Computed values

Formula & Space group & System & Theory & Remark & E_surf [J/m^2] \\
\hline
(010) monoclinic CaAg2ZnF8 surface & C2/m & 10.3 Å slab & PBEsol & - & 0.31 \\
(100) tetragonal WPt4Cu3 surface & I4/mmm & 3.9 Å slab & LDA & doubtful: it includes the strain energy of another functional's geometry & 2.69 \\
In4N3As & P3m1 & (11-20) surface, 5.5 Å film & PET-OMat-S (machine-learned potential) & - & 0.72 \\
(11-20) trigonal Zr2TaC2N surface & P3m1 & 4.8 Å slab & HSE06 & doubtful: it includes the strain energy of another functional's geometry & 3.35 \\
(101) tetragonal Sr2Sb2Te surface & I4/mmm & 12.5 Å slab & HISS & doubtful: it includes the strain energy of another functional's geometry & 0.32 \\
(100) tetragonal LaAu2In2 surface & I4/mmm & 6.5 Å slab & MACE-MPA-0 (machine-learned potential) & - & 0.74 \\
Ti2VSi2Ge & Cmmm & (010) surface, 4.3 Å film & r2SCAN+rVV10 & - & 1.28 \\
(101) tetragonal FePt5 surface & P4/mmm & 8.0 Å slab & LDA & doubtful: it includes the strain energy of another functional's geometry & 2.63 \\
(11-20) rhombohedral ordered AlAs0.4Sb0.6 surface & R3m & 4.2 Å slab & r2SCAN+SOC & doubtful: it includes the strain energy of another functional's geometry & 0.54 \\
(10-10) trigonal Y3Ag2Al surface & P-3m1 & 4.4 Å slab & PBEsol & - & 1.22 \\
stetindite (CeSiO4) & - & (100) facet, 10.5 Å slab & HSE06 & - & 0.72 \\
Nb3CN2 & P-62m & (10-10) surface, 13.3 Å film & PBEsol & - & 2.97 \\
(110) tetragonal MoNiCu2 surface & P4mm & 5.5 Å slab & r²SCAN & - & 2.40 \\
Ga2Al3 & R-3m & (10-11) surface, 7.5 Å film & PBEsol & - & 0.83 \\
(110) tetragonal TaAu2Cu surface & P4/mmm & 8.2 Å slab & HSE06 & doubtful: it includes the strain energy of another functional's geometry & 1.65 \\
michenerite (PdBiTe) & - & (001) facet, 6.6 Å slab & PBEsol & - & 0.53 \\